DFT results

| Crystal | Space group | System | Functional | Remark | Electron affinity (EA) [eV] |
|---|---|---|---|---|---|
| monoclinic HfTiS₄ | No. 12 | 2D sheet, 4L | rVV10 | doubtful: the cells may differ in a second way, such as a distortion that only some of them made, so their differences needn't come from the stated change | 5.87 |